Calculated properties

crystal, symmetry, system, functional, remark, magnetization M [Bohr magnetons per atom]
CuO8P2Zn2 (001) surface, P-1, film thickness 12.3 Å, DFT-r2SCAN, -, 0.08
Sr2CuFeO3S, P4/nmm, -, DFT-HSE06, doubtful: a reported test of magnetic order or of stability may not show what is said of it, 0.62
stannite copper iron tin sulphide (100) surface, -, film thickness 8.1 Å, DFT-PBEsol, not the ground state, 0.50
Co3Mn3Si2, R3m, -, DFT-HSE06, -, 1.75